First-principles data

compound & space group & theory & result \\
\hline
HfZrSi & Fmmm & r²SCAN & mean Bader basin volume (Hf) 18.6 Å³; mean Bader basin volume (Zr) 17.1 Å³; mean Bader basin volume (Si) 21.1 Å³ \\
K$_{3}$Li$_{2}$NbF$_{9}$ & P$\bar{3}$m1 & r2SCAN shifted to the HSE06 gap & refractive index at 589 nm (across c) 1.50; refractive index at 589 nm (along c) 1.49 \\
TaCo$_{4}$B$_{2}$ & Cmmm & r²SCAN & interband ε2 (3 eV) 17; interband ε2 (5 eV) 7.3 \\
NbNiAl2 & P4/mmm & r²SCAN & nearest neighbours (Ni–Al) 2.47 Å; nearest neighbours (Nb–Nb) 2.86 Å \\